Formula & Space group & Method & Atomic volume [Å^3/atom] \\
\hline
Na$_{2}$HgGeSe$_{4}$ & I-42m & AM05 & 24.8 \\
Ca$_{2}$SCl$_{2}$ & P-3m1 & DFT-LDA & 23.8 \\